Computed values

formula; space group; case; theory; result
Hf2ZrTaFe8; #156; neutral Fe-on-Hf antisite (next to 12 Fe, 3 Hf and 1 Zr), 36-atom cell; DFT-PBEsol; "density of states within about 0.4 eV of the Fermi level 1.112 states/eV per atom; spin polarisation near the Fermi level -13.26 %; net spin moment of the cell 35.38 μB; largest spin moment on one atom 2.677 μB"
Hf6PtSn; #200; Cu on the Pt site, 1 in 4; DFT-r2SCAN; density of states within about 0.4 eV of the Fermi level 0.854 states/eV per atom
In4N2PAs; #156; Si on the P site, 1 in 4; r2SCAN+SOC; density of states within about 0.4 eV of the Fermi level 0.134 states/eV per atom
L12 Ni3Sn; Pm-3m; -; optB86b-vdW; density of states within about 0.4 eV of the Fermi level 0.857 states/eV per atom
La2Pt6PdB; R-3m; -; DFT-HSE06; density of states within about 0.4 eV of the Fermi level 0.441 states/eV per atom
Ba2RuIrGa6; #225; Hg on the Ga site, 1 in 24; DFT-HSE06; density of states within about 0.4 eV of the Fermi level 0.346 states/eV per atom
RuCu3Al8; #221; Pd on the Cu site, 1 in 6; BEEF-vdW; density of states within about 0.4 eV of the Fermi level 0.427 states/eV per atom
CuSn4; #68; -; WC; density of states within about 0.4 eV of the Fermi level 0.443 states/eV per atom
Zr3GeN2; #194; Mo on the Zr site (3-fold site), 1 in 18; DFT-PBEsol; density of states within about 0.4 eV of the Fermi level 0.353 states/eV per atom
Sn4S5Te3; #6; neutral S-on-Te antisite (site 2 of 3), 24-atom cell; DFT (LDA); density of states within about 0.4 eV of the Fermi level 0.165 states/eV per atom
Au3Cu8; #12; -; vdW-DF2; density of states within about 0.4 eV of the Fermi level 0.287 states/eV per atom
WMoAl2; P4mm; neutral Mo vacancy, 32-atom cell; DFT-HSE06; density of states within about 0.4 eV of the Fermi level 0.355 states/eV per atom
Al2GeSe; #47; -; DFT-HSE06; density of states within about 0.4 eV of the Fermi level 0.190 states/eV per atom
La2Ru2Al; #71; -; OFR2; density of states within about 0.4 eV of the Fermi level 0.694 states/eV per atom
LaZnAsN; P63mc; neutral N vacancy, 32-atom cell; DFT-HSE06; density of states within about 0.4 eV of the Fermi level 0.493 states/eV per atom
Y2Fe3RuAs2P2; #5; -; mBEEF; density of states within about 0.4 eV of the Fermi level 0.394 states/eV per atom